Simulation summary

Crystal & Space group & Functional & Result \\
\hline
MnAs4S7 & C2/m & r2SCAN+rVV10 & largest spin moment within a sphere 4.23 μB \\
Y$_6$MgCo$_2$ & Immm & r²SCAN & largest spin moment within a sphere 1.13 μB \\
Ni$_6$CuSb & P-6m2 & r²SCAN & largest spin moment within a sphere 0.44 μB \\
Na2UI6 & No. 148 & r2SCAN+rVV10 & largest spin moment within a sphere 2.09 μB \\
Sc$_3$FeAu$_2$ & P4/mmm & r²SCAN & largest spin moment within a sphere 2.39 μB \\
Y$_6$CrTe$_2$ & P-62m & r2SCAN+rVV10 & largest spin moment within a sphere 3.50 μB \\
TiCoIrIn & F-43m & r²SCAN & largest spin moment within a sphere 1.59 μB \\
Hf$_2$CrGe$_2$ & P4/mbm & r²SCAN & largest spin moment within a sphere 2.78 μB; best other order less best altermagnet -71 meV per magnetic atom \\